Computed values

Crystal  Symmetry  Functional  Result
Pt3Y7  No. 186  PBEsol  volume 26 Å³/atom
CuN2Zr  No. 194  r2SCAN  formation energy -0.7 eV/atom